{"compound": "bare (010) surface of NiSi (space group Pnma, b < a and b < c)", "system": "surface Ni atom (bonded to 5 Si, and to C of the adsorbate; 0.2 Å above the adsorbate-free surface's top heavy atom) beside reacted Mo(CO)6 (split into C5MoO5 (on Ni and Si) and CO (on Ni)), adsorbate coverage of 0.89 per nm²", "method": "r2SCAN on r2SCAN+rVV10 geometries", "remark": "the thin slab distorts; the surface is metastable, as it has a lower form; other products may be lower", "Bader effective charge of nickel in the ground state [e]": -0.03, "Bader charge on Ni in the core-hole state, including the charge of the hole [e]": 0.23}
{"compound": "clean (110) surface of NiAl", "system": "surface Ni atom (bonded to 6 Al and 4 Ni, and to Sn of the adsorbate; 0.2 Å below the adsorbate-free surface's top heavy atom) beside intact adsorbed SnCl4, adsorbate coverage of 1.08 per nm²", "method": "r2SCAN on r2SCAN+rVV10 geometries", "remark": "partly dissociated, with a bond stretched by over 18%; at best metastable, as a reacted form is lower", "Bader effective charge of nickel in the ground state [e]": -2.00, "Bader charge on Ni in the core-hole state, including the charge of the hole [e]": -1.24}